Si2CN4 (Aea2), Bi on Si's site | DFT-HSE06 | nearest-neighbor Bi-N distance (charge state +1): 2.04 Å | Δr(Bi) from the lattice site, q = +1: 0.32 Å | nearest-neighbor Bi-N distance (charge state 0): 2.13 Å | Δr(Bi) from the lattice site, q = 0: 0.69 Å | nearest-neighbor Bi-N distance (charge state -1): 2.18 Å | Δr(Bi) from the lattice site, q = -1: 0.77 Å